Calculations on CrB-type VB in Cmcm, No. 63 (+2.4% equibiaxial strain in (100)) with DFT-r2SCAN yield a largest B–ligand distance in the first coordination shell of 1.819 Å and an ε⊥ (normal to the (100) plane) of -1.186 %.
Calculations on AlB2N3 in Cm (+2% biaxial strain in the (001) plane) with r²SCAN+rVV10 yield a largest B–ligand distance in the first coordination shell of 1.504 Å and an ε⊥ (normal to the (001) plane) of -0.467 %.